Formula; System; Method; Remark; Maximum Gibbs energy rise from the reactants or any minimum to a later transition state at 25 °C [kJ/mol]; log10 of the pseudo-first-order Eyring rate constant per bond in s⁻¹ at 25 °C and 1 mol/L etchant
Ga–As bond cleavage in GaCl₂(H₂O)-AsH₂ (a cluster model of GaAs) by H₃PO₄ in aqueous solution; plus 3 explicit H2O, etchant conc. 1 M, route beginning with attachment of the incoming group to the metal; LC-ωPBE-D3(BJ)/SMD//B3LYP-D4; "this method missed its lab check; the metal has fewer neighbors than in many solids, so may react far more easily than its film; the metal may hold too few waters; ωB97M-V's barriers on metals are below measured ones"; 46.0; 4.7